DFT results

When a Zn atom (neighbours O at 2.00, 2.02, 2.03 and 2.44 Å; H at 1.59 Å; nearest metal Zn at 2.85 Å; 1.59 Å from the defect) at interstitial H (charge -1; as H on metal; nearest metals Zn at 1.6 Å, In at 2.1 Å, Zn at 2.8 Å, In at 3.0 Å and Ga at 3.3 Å) in amorphous InGaZnO₄ is calculated with r²SCAN ΔSCF (remark: not checked against measurements; a learned potential made the glass; usually not the lowest form at this charge; without the cell's charged background, about 0.2 eV higher per unit of positive charge), the core-level Zn 2p binding-energy shift (relative to its element's mean in the defect-free film) is 0.07 eV.